Computed values

Task: estimate the r²SCAN+rVV10 result for the (0001) surface of α-quartz SiO2 with 9.7 F per nm², then 1.4 HF per nm² adsorbed (1.44 nm² supercell) (remark: a rebuilt layer, which a real surface needn't reach; from a provisional projection).
Answer: mean ICOHP per F-Si bond, added F with 1 Si neighbors -9.19 eV and mean F-Si bond order (ICOBI) for added F bonded to 1 Si 0.68